[HSE06] a Ga dangling bond (backed by two As and one O) with added O near the interface of Al2O3 on cation-terminated In0.5Ga0.5As(001), 0.4 Å into the In0.5Ga0.5As from interface 1, the upper cation-terminated (001) face of In0.5Ga0.5As against Al2O3 (remark: one site in one model; one charge is only metastable; a lower structure may be missing; the passivant also bonds to other atoms; this method missed its lab check): Et − Ev (+1/0), In0.5Ga0.5As = 1.06 eV